With HSEsol, we obtain for a (001)-oriented orthorhombic calcium titanate surface (thickness t = 5.3 Å) a calculated minimum direct band gap of 4.598 eV. As measured, bulk CaTiO3 (orthorhombic perovskite, Pnma) has a smallest direct gap of 3.5 eV (Gamma-Gamma, approximate).
Calculations on Mg<sub>4</sub>SSe<sub>3</sub> in #215 with HSE06 yield a G<sub>Hill</sub> of 18.43 GPa, a VRH-averaged elastic modulus E of 49.04 GPa, an E<sub>mix</sub> (ref. MgSe and MgS, both F-43m) of 5.470 meV/atom, a VRH Poisson's ratio of 0.331, a longitudinal wave speed c<sub>L</sub> in a polycrystal of 4.924 km/s and a transverse wave speed c<sub>T</sub> in a polycrystalline solid of 2.477 km/s.
With r²SCAN, we obtain for Ga<sub>2</sub>Ni<sub>4</sub>ScZr in #38 a mean density of states in a window of roughly ±0.4 eV centred on E<sub>F</sub> of 0.601 states/eV per atom.
Calculations on C substituting for S in Ag4TeO4S in P213 (1 in 4) with r2SCAN+D3(BJ)-ATM yield a ΔE<sub>sub</sub> of 4.23 eV.
With HSE06+D3(BJ), we obtain for a neutral Sb vacancy (site 1 of 3) in Sb3AsTe3 in C2/m (42-atom cell, from the pure elements) (remark: doubtful: it includes the strain energy of another functional's geometry) a formation enthalpy of 1.91 eV.
Calculations on Sn substituting for Pb (8-fold site) in PbZrO3 in Pbam (1 in 8) with PBEsol yield a calculated maximum gap around the Fermi energy of 2.371 eV and a calculated electronic gap between occupied and empty levels of 2.371 eV.
With r²SCAN, we obtain for a neutral O interstitial in IrGaO4 in I41md (24-atom cell, from the pure elements) a formation enthalpy of 3.36 eV.
With LDA, we obtain for a (110)-oriented vacancy-ordered double perovskite rubidium hexabromopalladate surface (thickness t = 14.6 Å) an electron affinity (EA) of 5.91 eV.